First-principles data

trigonal ScInGa₂O₆ (#156), (0001) biaxial strain, ε = +1% / PBEsol / mean atomic volume: 11.7 Å^3/atom
TlSe-type InGaSe₂ (#140), (100)-plane biaxial strain: -4.5%, cell clamped out of plane / LDA / E(ε) − E(0): 34.51 meV atom⁻¹ / ⟨σ∥⟩ (tension positive): -5.807 GPa
orthorhombic Ta₃CN₂ (#44), ordering with Imm2 symmetry, 50% of pairs unlike / PBEsol / E_form: -1.02 eV atom⁻¹
tetragonal LaFeSc₂O₆ (#121) / PBE+U (remark: not the ground state) / net magnetic moment μ: 0.50 μB/atom
tetragonal Fe₃Rh₂Co₃Ga₂ (#99) / MACE-MPA-0 (machine-learned potential) / C44: 116.3 GPa
orthorhombic Ag₂TlVF₇ (#74) / r²SCAN / net magnetic moment μ: 0.09 μB/atom
trigonal Ta₂Mo (#164) / PET-OMAD-S (machine-learned potential) / C44: 75.81 GPa / ν (Hill average): 0.363 / polycrystalline P-wave velocity: 4.328 km/s / polycrystalline transverse sound velocity: 2.006 km/s / Debye temperature from elastic wave velocities: 262.5 K
rhombohedral YAlO₃ (#167), (0001) biaxial strain, ε = +1% / PBE0@PBE / calculated lowest direct bandgap: 7.697 eV
tetragonal Ba₂SnZrO₆ (#123) / PBEsol / density: 6.682 g/cm^3 / nearest-neighbor distance averaged over all atoms: 2.243 angstrom / cell length a: 4.175 angstrom / lattice parameter c: 8.279 angstrom / avg. NN distance at the Sn site (6 neighbors): 2.075 angstrom
Ca2PbHf3O9 (P4/mmm) / PBE / density: 7.666 g/cm^3 / nearest-neighbor distance averaged over all atoms: 2.218 angstrom / cell length a: 4.116 angstrom / lattice parameter c: 12.36 angstrom / avg. NN distance at the Ca site (12 neighbors): 2.890 angstrom
tetragonal NbZrAlN₃ (#107) / PBE / E_form: -1.19 eV atom⁻¹
chalcopyrite CuGaTe2 (I-42d), -1.5% uniaxial strain along [001] / PBE / calculated lowest direct bandgap: 0.198 eV; vs experiment: unstrained CuGaTe2 (chalcopyrite, I-42d): band gap 1.24 eV